Calculations on WTi2S2Se2Te2 [P3m1] with rVV10 yield a formation energy per atom of -0.70 eV per atom. With HSE06, we obtain for K2BaMnV2O8 [P-3m1] ((11-20) plane strained biaxially by +2%) a maximum local spin moment of 4.557 μB.